Formula & Space group & Functional & Result \\
\hline
PbGeSe2 & R-3m & hybrid DFT (HSE06) & computed direct band gap 0.41 eV \\
Si2ICl & P3m1 & hybrid DFT (HSE06) & computed direct band gap 1.49 eV \\
BaFNbO$_3$ & Cmc2$_1$, No. 36 & hybrid DFT (HSE06) & computed direct band gap 5.43 eV \\
ClNO$_2$Rb$_2$ & Pmn2$_1$, No. 31 & HSE06+D3 & computed direct band gap 4.71 eV; calculated density 2.75 g/cm3; energy above the lowest-energy combination of other phases 10 meV per atom \\
KMnP & P4/nmm, No. 129 & hybrid DFT (HSE06) & computed direct band gap 2.13 eV \\
MnTe$_2$V & P$\bar{3}$m1, No. 164 & hybrid DFT (HSE06) & computed direct band gap 1.64 eV \\
lanthanum sulfide iodide & P2$_1$/c, No. 14 & DFT (r2SCAN) & computed direct band gap 2.74 eV \\
K2MoO4 & C2/m & hybrid DFT (HSE06) & computed direct band gap 6.02 eV \\